{"compound": "rhombohedral Tm2(CN2)3", "method": "a calculation of effective masses (r2SCAN on HSE06's structure, without spin-orbit coupling)", "energy of the lowest opposite-spin conduction state above the conduction band minimum [eV]": 0.00, "vertical energy gap from the conduction band edge to the next band up [eV]": 0.28, "smallest energy separation to the next band among states near the valence band maximum [eV]": 0.00, "effective hole mass m_h* along the direction of smallest mass [m₀]": 1.78, "m_h* along the heaviest direction [m₀]": 3.59, "magnitude of the exchange splitting of the valence band edge [eV]": 0.00}
{"compound": "Ni6ZnAl", "space_group": "Fm-3m", "method": "r2SCAN meta-GGA", "volumetric mass density [g/cm^3]": 8.38, "cohesive energy (E_coh) [eV/atom]": 4.38, "N(E_F) [per eV per atom]": 0.556}
{"compound": "GeW19O60", "space_group": "P1", "method": "r2SCAN+U", "formation energy from the elements [eV/atom]": -2.12}
{"compound": "LaCo2As2", "space_group": "I4/mmm", "method": "r2SCAN meta-GGA", "formation energy from the elements [eV/atom]": -0.76}